Relaxed structures from a DFT study of In on Si's site at the Si core of the 90° Shockley partial in SiC (F-43m)

They can include metastable forms and reference structures, such as a clean host or a free molecule. Learned potentials proposed many of the starting structures, and made any amorphous part.

The defect in the dipole's cell (C288InSi287, charge +1), relaxed in r2SCAN:
576
Lattice="15.0888 -15.1411 0.0158 16.9147 15.1411 -0.0209 0 0 12.3218" pbc="T T T"
Si 17.463 -12.28 0.013
C 8.443 -7.887 0.015
Si 15.608 -7.253 0.005
Si 20.908 -7.247 0.005
C 15.644 -5.363 0.004
C 20.927 -5.376 0.007
Si 22.7 -4.78 0.024
Si 6.592 -4.725 0.007
Si 17.432 -4.734 0.003
C 22.753 -2.896 0.024
C 27.847 -2.912 0.006
C 6.506 -2.844 0.002
C 17.536 -2.845 0
Si 2.884 -2.206 0.007
Si 8.299 -2.186 0.018
C 2.653 -0.31 0.009
C 16.274 2.212 -0.003
C 27.271 2.158 0.003
C 5.892 2.254 0.009
C 11.073 2.364 0.002
Si 18.079 2.842 -0.006
Si 29.046 2.83 -0.009
Si 12.829 2.909 0.005
C 18.152 4.732 0
C 23.549 4.679 0.027
C 7.575 4.831 0
C 12.871 4.774 0.008
Si 19.949 5.35 0.004
Si 25.352 5.326 0.003
Si 9.35 5.411 -0.002
Si 14.634 5.383 0.005
C 19.964 7.247 0.001
C 9.343 7.26 0.003
C 14.639 7.261 0.006
Si 11.109 7.864 0.022
Si 16.403 7.89 0
Si 21.752 7.875 0.005
C 11.083 9.724 0.049
C 16.366 9.778 -0.006
C 21.724 9.774 -0.005
Si 12.83 10.361 0.005
Si 18.129 10.408 -0.009
Si 6.048 0.361 0.107
Si 10.904 0.523 0.137
Si 23.544 2.754 0.064
Si 24.523 -2.32 0.17
C 7.72 -0.409 0.199
C 25.057 -0.497 0.605
C 26.592 -0.491 1.314
Si 8.797 0.515 1.31
C 13.057 -12.936 1.542
Si 14.816 -12.294 1.547
C 14.742 -10.406 1.546
C 20.032 -10.361 1.537
Si 11.132 -9.806 1.549
Si 16.507 -9.769 1.547
C 11.131 -7.889 1.544
C 16.493 -7.884 1.544
C 21.773 -7.863 1.549
Si 12.93 -7.254 1.546
Si 18.263 -7.25 1.545
C 12.965 -5.351 1.545
C 18.292 -5.369 1.543
C 7.549 -5.308 1.545
Si 9.372 -4.681 1.52
Si 14.771 -4.729 1.544
Si 20.066 -4.749 1.547
C 20.148 -2.866 1.54
C 9.419 -2.763 1.478
C 14.875 -2.835 1.544
Si 11.334 -2.158 1.528
Si 16.694 -2.204 1.538
C 22.17 -0.38 1.489
C 16.931 -0.318 1.522
Si 18.759 0.312 1.496
Si 30.177 0.313 1.503
C 3.259 2.232 1.535
C 13.648 2.224 1.543
C 18.959 2.199 1.527
C 8.457 2.336 1.5
Si 26.27 2.725 1.55
Si 20.795 2.803 1.532
Si 4.98 2.913 1.53
Si 15.428 2.852 1.541
Si 10.21 2.963 1.54
C 15.497 4.738 1.543
C 20.846 4.707 1.542
C 26.246 4.664 1.537
C 10.223 4.808 1.546
Si 6.693 5.428 1.527
Si 11.994 5.391 1.548
Si 17.276 5.368 1.541
C 22.667 7.246 1.548
C 17.29 7.258 1.541
Si 13.75 7.878 1.548
Si 19.07 7.886 1.539
C 13.715 9.754 1.548
C 19.038 9.783 1.534
Si 15.464 10.397 1.535
Si 20.817 10.42 1.534
C 15.373 12.283 1.52
Si 17.111 12.928 1.519
C 16.9 14.822 1.505
Si 23.546 -7.28 1.556
Si 7.545 -7.241 1.558
C 23.542 -5.436 1.562
Si 25.292 -4.831 1.627
C 3.817 -2.824 1.555
Si 21.923 -2.269 1.554
Si 26.966 -2.326 1.554
Si 5.595 -2.151 1.565
C 5.255 -0.264 1.634
C 11.739 -0.295 1.585
Si 3.453 0.346 1.577
Si 13.495 0.334 1.554
Si 22.654 5.323 1.566
C 11.991 7.251 1.558
C 25.263 -2.989 1.716
C 24.385 2.107 1.655
Si 23.919 0.233 1.868
Si 8.611 -2.11 3.038
C 9.144 -0.28 2.969
C 29.283 -0.335 3.005
Si 21.339 0.269 3.018
Si 27.402 0.265 2.96
Si 7.577 2.966 3.035
C 15.713 -12.926 3.088
Si 17.459 -12.281 3.092
C 12.054 -10.425 3.086
C 17.395 -10.4 3.088
Si 13.835 -9.782 3.085
Si 19.147 -9.754 3.086
C 8.444 -7.891 3.094
C 13.825 -7.888 3.084
C 19.131 -7.884 3.086
Si 15.608 -7.255 3.085
Si 20.893 -7.261 3.088
Si 10.239 -7.242 3.085
C 15.645 -5.365 3.083
C 20.901 -5.408 3.089
C 10.261 -5.317 3.075
Si 22.668 -4.839 3.094
Si 12.082 -4.709 3.086
Si 17.431 -4.735 3.083
Si 6.653 -4.645 3.088
C 22.675 -3.015 3.09
C 27.849 -2.9 3.101
C 12.165 -2.806 3.095
C 17.533 -2.847 3.079
C 6.647 -2.666 3.084
Si 2.857 -2.204 3.084
Si 14.025 -2.191 3.089
Si 19.324 -2.221 3.077
C 2.597 -0.311 3.087
C 14.294 -0.307 3.105
C 19.543 -0.334 3.055
Si 0.81 0.323 3.07
Si 16.104 0.325 3.082
Si 10.896 0.354 3.116
C 11.025 2.243 3.07
C 16.287 2.213 3.078
C 21.658 2.156 3.095
C 27.246 2.163 3.062
C 5.824 2.355 3.073
Si 18.088 2.841 3.073
Si 29.034 2.818 3.057
Si 12.799 2.862 3.081
C 12.849 4.74 3.086
C 18.16 4.735 3.078
C 23.547 4.678 3.127
C 7.578 4.816 3.055
Si 25.353 5.322 3.085
Si 9.343 5.412 3.08
Si 14.622 5.366 3.083
Si 19.957 5.355 3.081
C 14.629 7.247 3.086
C 9.338 7.262 3.086
C 19.977 7.262 3.078
Si 11.108 7.854 3.104
Si 16.396 7.882 3.08
Si 21.772 7.899 3.083
C 11.091 9.705 3.13
C 16.358 9.769 3.075
C 21.763 9.825 3.073
Si 12.827 10.361 3.094
Si 18.121 10.402 3.071
C 18.02 12.292 3.062
Si 14.465 12.917 3.053
Si 6.002 0.501 3.202
Si 23.533 2.755 3.184
Si 24.356 -2.344 3.268
C 23.843 -0.511 3.731
Si 8.104 0.514 4.252
C 22.303 -0.5 4.404
C 26.736 -0.379 4.545
C 13.039 -12.939 4.621
Si 14.806 -12.299 4.626
C 14.735 -10.409 4.628
C 20.03 -10.361 4.635
Si 11.152 -9.787 4.628
Si 16.502 -9.771 4.628
C 11.144 -7.883 4.622
C 16.488 -7.886 4.628
C 21.776 -7.872 4.626
Si 12.936 -7.252 4.624
Si 18.258 -7.253 4.626
Si 23.546 -7.275 4.641
Si 7.545 -7.242 4.633
C 12.973 -5.354 4.621
C 18.286 -5.375 4.626
C 23.543 -5.423 4.646
C 7.551 -5.308 4.627
Si 20.059 -4.761 4.626
Si 9.368 -4.677 4.624
Si 14.775 -4.73 4.624
C 20.133 -2.889 4.622
C 3.804 -2.835 4.616
C 14.883 -2.84 4.624
C 9.408 -2.745 4.625
Si 21.905 -2.325 4.612
Si 26.96 -2.271 4.631
Si 5.57 -2.152 4.615
Si 16.697 -2.204 4.621
C 16.934 -0.318 4.62
Si 3.407 0.336 4.631
Si 13.453 0.341 4.649
Si 18.74 0.316 4.603
Si 30.147 0.309 4.568
C 3.253 2.229 4.62
C 13.643 2.223 4.623
C 18.948 2.205 4.617
C 8.438 2.324 4.56
Si 15.428 2.849 4.618
Si 20.775 2.818 4.62
Si 26.341 2.804 4.635
Si 4.975 2.915 4.617
Si 10.198 2.911 4.602
C 15.495 4.736 4.622
C 20.84 4.718 4.626
C 26.282 4.707 4.62
C 10.215 4.774 4.612
Si 22.648 5.335 4.647
Si 6.697 5.413 4.601
Si 11.986 5.376 4.628
Si 17.276 5.365 4.619
C 11.987 7.24 4.639
C 17.289 7.255 4.619
C 22.665 7.254 4.628
Si 13.748 7.87 4.627
Si 19.069 7.882 4.618
C 13.715 9.743 4.627
C 19.036 9.777 4.611
Si 15.46 10.395 4.614
Si 20.813 10.414 4.609
C 15.367 12.285 4.6
Si 17.104 12.928 4.598
C 16.879 14.822 4.58
Si 25.301 -4.822 4.684
C 25.278 -2.971 4.74
Si 11.304 -2.156 4.652
C 5.15 -0.285 4.663
C 11.612 -0.273 4.696
C 24.559 2.141 4.74
Si 24.989 0.259 4.952
C 7.799 -0.296 5.935
Si 21.512 0.26 6.048
C 10.276 -5.346 6.146
Si 8.318 -2.156 6.087
C 19.631 -0.337 6.103
C 29.362 -0.339 6.126
Si 27.567 0.263 6.081
Si 6.04 0.36 6.137
C 21.69 2.157 6.137
C 5.879 2.252 6.138
Si 7.592 2.947 6.106
C 7.578 4.798 6.132
Si 18.124 10.404 6.15
C 18.027 12.295 6.141
Si 14.469 12.908 6.142
C 15.711 -12.927 6.169
Si 17.456 -12.28 6.166
C 12.056 -10.417 6.171
C 17.397 -10.397 6.17
Si 13.837 -9.778 6.17
Si 19.148 -9.742 6.166
C 8.444 -7.89 6.173
C 13.824 -7.884 6.168
C 19.139 -7.871 6.169
Si 10.244 -7.253 6.161
Si 15.608 -7.253 6.168
Si 20.906 -7.247 6.166
C 15.644 -5.363 6.168
C 20.926 -5.376 6.169
Si 22.699 -4.781 6.184
Si 6.599 -4.712 6.163
Si 12.09 -4.722 6.162
Si 17.431 -4.733 6.166
C 22.752 -2.897 6.185
C 27.845 -2.915 6.168
C 6.52 -2.817 6.152
C 12.193 -2.828 6.163
C 17.536 -2.844 6.163
Si 2.868 -2.208 6.162
Si 14.033 -2.199 6.165
Si 19.335 -2.219 6.154
C 2.603 -0.316 6.175
C 14.294 -0.314 6.17
Si 0.797 0.322 6.156
Si 16.094 0.324 6.156
C 16.278 2.212 6.161
C 27.27 2.157 6.165
C 11.079 2.354 6.152
Si 18.08 2.842 6.156
Si 23.544 2.753 6.225
Si 29.044 2.829 6.154
Si 12.83 2.905 6.159
C 18.153 4.733 6.161
C 23.55 4.678 6.188
C 12.869 4.769 6.167
Si 25.352 5.324 6.163
Si 9.346 5.397 6.15
Si 14.632 5.381 6.163
Si 19.95 5.351 6.164
C 9.339 7.248 6.16
C 19.966 7.25 6.161
C 14.636 7.257 6.167
Si 11.105 7.858 6.181
Si 16.4 7.887 6.159
Si 21.755 7.878 6.164
C 11.081 9.719 6.209
C 16.362 9.774 6.155
C 21.729 9.782 6.152
Si 12.827 10.357 6.166
Si 24.522 -2.321 6.331
Si 10.919 0.508 6.268
C 25.057 -0.498 6.766
Si 8.802 0.515 7.25
C 26.591 -0.492 7.476
C 9.402 -2.776 7.595
C 22.17 -0.381 7.65
C 8.46 2.323 7.622
C 13.057 -12.936 7.707
Si 14.816 -12.294 7.71
C 14.741 -10.406 7.71
C 20.04 -10.376 7.699
Si 11.132 -9.807 7.712
Si 16.507 -9.769 7.709
C 11.131 -7.89 7.708
C 16.493 -7.885 7.708
C 21.775 -7.875 7.701
Si 12.929 -7.255 7.709
Si 18.263 -7.25 7.708
Si 23.547 -7.285 7.712
Si 7.544 -7.246 7.715
C 12.964 -5.353 7.71
C 18.292 -5.37 7.707
C 23.541 -5.44 7.72
C 7.547 -5.317 7.699
Si 20.066 -4.75 7.709
Si 9.367 -4.689 7.659
Si 14.77 -4.73 7.709
C 20.148 -2.867 7.702
C 3.817 -2.827 7.707
C 14.875 -2.837 7.711
Si 21.923 -2.27 7.715
Si 26.965 -2.327 7.715
Si 5.601 -2.191 7.707
Si 11.324 -2.163 7.682
Si 16.695 -2.204 7.702
C 5.308 -0.295 7.715
C 11.731 -0.297 7.734
C 16.934 -0.318 7.69
Si 3.433 0.346 7.694
Si 13.491 0.334 7.717
Si 18.76 0.311 7.661
Si 30.174 0.312 7.671
C 3.271 2.229 7.692
C 13.643 2.223 7.704
C 18.959 2.199 7.69
Si 26.27 2.725 7.711
Si 20.795 2.802 7.694
Si 4.997 2.903 7.658
Si 15.425 2.852 7.702
Si 10.208 2.96 7.68
C 15.495 4.738 7.703
C 20.846 4.706 7.703
C 26.245 4.663 7.698
C 10.221 4.805 7.701
Si 22.653 5.322 7.726
Si 6.702 5.413 7.672
Si 11.993 5.389 7.706
Si 17.275 5.367 7.701
C 11.99 7.25 7.718
C 22.666 7.244 7.707
C 17.29 7.258 7.701
Si 13.749 7.877 7.708
Si 19.069 7.885 7.699
C 13.714 9.753 7.709
C 19.037 9.782 7.693
Si 15.463 10.396 7.696
Si 20.815 10.414 7.69
C 15.373 12.282 7.683
Si 17.11 12.928 7.681
C 16.894 14.821 7.679
Si 25.291 -4.833 7.787
C 24.385 2.106 7.816
C 25.263 -2.991 7.876
Si 23.919 0.233 8.029
C 9.027 -0.346 8.888
Si 8.573 -2.146 9.148
Si 27.402 0.265 9.122
C 15.726 -12.926 9.249
C 12.053 -10.423 9.249
C 17.402 -10.402 9.249
Si 13.835 -9.782 9.248
Si 19.155 -9.762 9.246
C 13.824 -7.887 9.247
C 19.136 -7.892 9.247
Si 15.608 -7.255 9.247
Si 20.897 -7.269 9.245
Si 10.235 -7.236 9.245
C 15.645 -5.366 9.246
C 20.903 -5.413 9.248
C 10.252 -5.305 9.233
Si 6.648 -4.669 9.243
Si 12.076 -4.705 9.247
Si 17.431 -4.735 9.245
C 17.533 -2.848 9.242
C 6.639 -2.706 9.229
Si 2.872 -2.21 9.244
Si 19.324 -2.222 9.239
C 2.646 -0.309 9.246
C 19.545 -0.335 9.218
C 29.281 -0.335 9.17
Si 0.824 0.325 9.231
Si 16.099 0.325 9.246
Si 21.34 0.269 9.18
Si 10.84 0.365 9.213
Si 5.824 0.497 9.246
C 16.281 2.212 9.24
C 27.246 2.163 9.224
C 5.868 2.302 9.227
C 11.002 2.253 9.226
Si 18.085 2.84 9.234
Si 29.034 2.819 9.22
Si 12.788 2.863 9.238
Si 7.627 2.958 9.187
C 12.847 4.743 9.246
C 18.158 4.734 9.239
C 7.578 4.809 9.202
Si 25.352 5.322 9.245
Si 9.349 5.415 9.238
Si 14.621 5.367 9.243
Si 19.955 5.353 9.242
C 14.631 7.249 9.246
C 9.338 7.263 9.244
C 19.975 7.259 9.239
Si 16.398 7.883 9.241
Si 21.769 7.892 9.243
C 16.362 9.772 9.236
C 21.758 9.817 9.231
Si 18.125 10.403 9.231
C 18.031 12.297 9.222
Si 14.466 12.918 9.215
Si 17.47 -12.279 9.251
C 8.442 -7.891 9.254
Si 22.669 -4.841 9.254
C 22.675 -3.016 9.25
C 27.85 -2.899 9.262
C 12.152 -2.803 9.256
Si 14.017 -2.191 9.251
C 14.281 -0.306 9.269
C 21.658 2.156 9.257
Si 23.533 2.754 9.346
C 23.546 4.678 9.288
Si 11.11 7.856 9.264
C 11.091 9.706 9.291
Si 12.828 10.363 9.255
Si 24.356 -2.345 9.428
C 23.843 -0.512 9.892
C 22.304 -0.501 10.565
C 26.735 -0.379 10.707
Si 30.153 0.31 10.728
In 8.382 0.426 10.71
C 16.895 14.824 10.739
C 13.044 -12.938 10.781
Si 14.811 -12.298 10.786
C 14.738 -10.409 10.788
C 20.046 -10.377 10.791
Si 11.15 -9.783 10.789
Si 16.505 -9.772 10.789
C 11.14 -7.875 10.783
C 16.49 -7.888 10.787
C 21.78 -7.874 10.786
Si 18.26 -7.255 10.785
Si 23.549 -7.273 10.802
Si 7.543 -7.245 10.795
Si 12.934 -7.249 10.785
C 12.969 -5.351 10.782
C 18.288 -5.377 10.786
C 23.544 -5.422 10.807
C 7.545 -5.314 10.788
Si 20.06 -4.764 10.785
Si 25.302 -4.82 10.846
Si 9.355 -4.665 10.785
Si 14.773 -4.729 10.784
C 20.134 -2.891 10.782
C 3.823 -2.827 10.779
C 14.88 -2.84 10.783
C 9.372 -2.713 10.79
Si 21.906 -2.326 10.773
Si 26.96 -2.269 10.792
Si 5.608 -2.195 10.774
Si 11.276 -2.155 10.809
Si 16.695 -2.205 10.781
C 5.318 -0.287 10.808
C 11.531 -0.261 10.834
C 16.932 -0.319 10.78
Si 13.424 0.349 10.8
Si 18.739 0.315 10.763
Si 3.444 0.353 10.792
C 3.279 2.232 10.778
C 13.629 2.228 10.782
C 18.946 2.204 10.777
C 8.455 2.513 10.761
Si 15.422 2.85 10.778
Si 20.774 2.817 10.781
Si 26.34 2.805 10.797
Si 5.007 2.902 10.805
Si 10.216 2.969 10.774
C 15.493 4.737 10.783
C 20.838 4.717 10.787
C 26.281 4.709 10.781
C 10.238 4.818 10.777
Si 22.647 5.334 10.808
Si 6.71 5.411 10.765
Si 12 5.398 10.791
Si 17.275 5.365 10.78
C 11.996 7.256 10.801
C 17.29 7.257 10.78
C 22.663 7.252 10.789
Si 13.754 7.878 10.788
Si 19.07 7.883 10.779
C 13.721 9.75 10.788
C 19.039 9.781 10.772
Si 15.465 10.4 10.775
Si 20.818 10.412 10.772
C 15.374 12.29 10.761
Si 17.113 12.931 10.76
C 25.278 -2.97 10.901
C 24.559 2.141 10.901
Si 24.988 0.26 11.114
Si 21.512 0.26 12.208
Si 27.568 0.264 12.24
C 15.719 -12.926 12.325
C 12.057 -10.416 12.33
C 17.401 -10.398 12.327
Si 13.837 -9.778 12.33
Si 19.154 -9.743 12.326
C 13.824 -7.883 12.327
C 19.141 -7.872 12.324
Si 10.24 -7.244 12.323
C 10.268 -5.328 12.311
Si 12.086 -4.715 12.321
C 12.184 -2.819 12.318
Si 14.027 -2.196 12.321
Si 19.335 -2.22 12.314
C 14.277 -0.311 12.318
C 19.631 -0.338 12.263
C 29.364 -0.338 12.282
Si 0.82 0.325 12.31
Si 16.086 0.325 12.31
C 21.69 2.157 12.298
Si 7.598 2.987 12.305
C 18.038 12.301 12.302
Si 14.472 12.909 12.302
